Computed values

Compound, Symmetry, Case, Method, Remark, Result
monoclinic Li3BN2, -, "Co_Li center, Wyckoff 4e, fractional coordinates (0.24, 0.21, 0.31), defect formation energy minimized over allowed chemical potentials", r2SCAN with HSE06 band edges, -, energy of formation for net charge +1 with the electron chemical potential at the VBM -0.25 eV
ZrSnF6, P2/c, "Sn on Zr's site, in the growth that favours it most", r2SCAN+rVV10 with HSE06 band edges, further charges may be stable, energy of formation for net charge 0 with the electron chemical potential at the VBM 0.53 eV
ordered Cd0.8Zn0.2Te, R3m, "Mn_Zn center, at the chemical potential limit most favorable to the defect", r2SCAN+rVV10 with HSE06 band edges, -, energy of formation for net charge 0 with the electron chemical potential at the VBM -0.06 eV
CuScHfSe4, Imma, "Mn_Hf center, at the chemical potential limit most favorable to the defect", r2SCAN with HSE06 band edges, -, energy of formation for net charge 0 with the electron chemical potential at the VBM 0.45 eV; energy of formation for net charge -1 with the electron chemical potential at the VBM 0.77 eV; energy of formation for net charge -2 with the electron chemical potential at the VBM 1.26 eV
ScAlO3 perovskite, Pnma, "Cl on O's site, site 4c at 0.46 0.25 0.62, in the growth that favours it most", r2SCAN with HSE06 band edges, further charges may be stable, energy of formation for net charge +1 with the electron chemical potential at the VBM -0.88 eV
Hg2GeO4, Fddd, "Ge_i center, in equilibrium with the competing phases the host would decompose into", r2SCAN+rVV10 with HSE06 band edges, further charges may be stable, energy of formation for net charge +4 with the electron chemical potential at the VBM -1.56 eV; energy of formation for net charge +3 with the electron chemical potential at the VBM 0.30 eV
Sc11Nb3O24, P1, "V_Nb center, Wyckoff position 1a at (0.39, 0.68, 0.84), chemical potentials most favourable to the defect", r2SCAN with HSE06 band edges, -, energy of formation for net charge +3 with the electron chemical potential at the VBM 3.01 eV; energy of formation for net charge +2 with the electron chemical potential at the VBM 4.29 eV; energy of formation for net charge 0 with the electron chemical potential at the VBM 6.76 eV; energy of formation for net charge -1 with the electron chemical potential at the VBM 8.43 eV
podlesnoite (BaCa2(CO3)2F2), -, "La_Ba center, at the chemical potential limit most favorable to the defect", r2SCAN with HSE06 band edges, further charges may be stable, energy of formation for net charge +1 with the electron chemical potential at the VBM -2.78 eV
Ba6Te3SeS2, C2/m, "S_Te center, 4g site at (0, 0.34, 0), under growth conditions most favorable to the defect", r2SCAN+rVV10 with HSE06 band edges, -, energy of formation for net charge 0 with the electron chemical potential at the VBM 0.15 eV
Sr2GaSbO6, I4/m, "Ga on Sr's site, in the growth that favours it most", r2SCAN with HSE06 band edges, further charges may be stable, energy of formation for net charge +1 with the electron chemical potential at the VBM 0.51 eV
HfGeO4, I41/a, "N_O center, at the chemical potential limit most favorable to the defect", r2SCAN with HSE06 band edges, further charges may be stable, energy of formation for net charge +2 with the electron chemical potential at the VBM 0.13 eV
BaTi5O11, P21/c, "Nd on Ba's site, in the growth that favours it most", r2SCAN with HSE06 band edges, further charges may be stable, energy of formation for net charge +1 with the electron chemical potential at the VBM -3.02 eV
VO(PO4), P4/n, "vanadium self-interstitial, at the chemical potential limit most favorable to the defect", r2SCAN+rVV10 with HSE06 band edges, further charges may be stable, energy of formation for net charge +1 with the electron chemical potential at the VBM -0.56 eV
β-TaON, -, "N_O center, at the chemical potential limit most favorable to the defect", r2SCAN with HSE06 band edges, further charges may be stable, energy of formation for net charge +2 with the electron chemical potential at the VBM 0.27 eV
Ag2Ta4O11, R-3c, "C_O center, Wyckoff site 36f, x = 0.03, y = 0.28, z = 0.53, chemical potentials fixed by the decomposition phases", r2SCAN with HSE06 band edges, further charges may be stable, energy of formation for net charge +4 with the electron chemical potential at the VBM -0.73 eV; energy of formation for net charge +3 with the electron chemical potential at the VBM 1.92 eV
CdCON2H4Cl2, P-1, "Eu_Cd center, in equilibrium with the competing phases the host would decompose into", r2SCAN+rVV10 with HSE06 band edges, -, energy of formation for net charge +1 with the electron chemical potential at the VBM -1.26 eV
B-Nb2O5, C2/c, "Nb vacancy, in the growth that favours it most", r2SCAN with HSE06 band edges, -, energy of formation for net charge -3 with the electron chemical potential at the VBM 13.26 eV; energy of formation for net charge -5 with the electron chemical potential at the VBM 17.02 eV
Au2(SeO3)2(SeO4), Cmc21, "Au_i center, in equilibrium with the competing phases the host would decompose into", r2SCAN+rVV10 with HSE06 band edges, further charges may be stable, energy of formation for net charge +1 with the electron chemical potential at the VBM -0.46 eV
double perovskite Sr2SmSbO6, -, "vanadium atom occupying a Sb lattice site, at the chemical potential limit most favorable to the defect", r2SCAN with HSE06 band edges, further charges may be stable, energy of formation for net charge +3 with the electron chemical potential at the VBM -0.31 eV; energy of formation for net charge +1 with the electron chemical potential at the VBM 0.47 eV; energy of formation for net charge 0 with the electron chemical potential at the VBM 1.53 eV; energy of formation for net charge -1 with the electron chemical potential at the VBM 4.87 eV; energy of formation for net charge -2 with the electron chemical potential at the VBM 9.11 eV
BaCa2Si3O9, P-1, "Co_Ca center, most favourable growth environment for this defect, position 2i, (x, y, z) = (0.27, 0.22, 0.49)", r2SCAN with HSE06 band edges, -, energy of formation for net charge +2 with the electron chemical potential at the VBM -1.09 eV; energy of formation for net charge +1 with the electron chemical potential at the VBM -0.91 eV; energy of formation for net charge 0 with the electron chemical potential at the VBM 0.87 eV
Li2PdO2, "Immm, #71", "substitutional Tm impurity at the Pd site, in the growth that favours it most", r2SCAN with HSE06 band edges, further charges may be stable, energy of formation for net charge +1 with the electron chemical potential at the VBM 0.47 eV
t-ZrO2, -, "Nb_Zr center, at the chemical potential limit most favorable to the defect", r2SCAN with HSE06 band edges, -, energy of formation for net charge +1 with the electron chemical potential at the VBM -3.67 eV; energy of formation for net charge 0 with the electron chemical potential at the VBM 0.57 eV; energy of formation for net charge -1 with the electron chemical potential at the VBM 5.24 eV
In6TeO12, R-3, "Cl_O center, at (0.02, 0.22, 0.4), Wyckoff 18f, defect E_form minimized over allowed chemical potentials", r2SCAN with HSE06 band edges, -, energy of formation for net charge +1 with the electron chemical potential at the VBM -0.18 eV
Bi6MgO8(SO4)2, C2, "Gd on Bi's site, site 4c at 0.02 0 0.69, in the growth that favours it most", r2SCAN with HSE06 band edges, further charges may be stable, energy of formation for net charge 0 with the electron chemical potential at the VBM 0.33 eV